First-principles data

According to LDA, NbTiO4 [Cmmm] has a volume per atom of 10.8 Å³ per atom.